Formula; Symmetry; System; Method; Remark; Binding energy Eb of the defect pair (negative for attraction) [eV]
triclinic AlGe8Sn5Te14; P1; close dopant pair; r2SCAN meta-GGA; doubtful; -0.260
Ge3Bi12Si2Te19; Cm; close pair; DFT-LDA; doubtful: it includes the strain energy of another functional's geometry; -0.600
monoclinic As2Ga5P2Sb2Sn; Cm; intermediate pair; MACE-MPA-0 (machine-learned potential); -; -0.051
Sn5PbSiO8; Imm2; far pair; TM; doubtful: it includes the strain energy of another functional's geometry; -0.100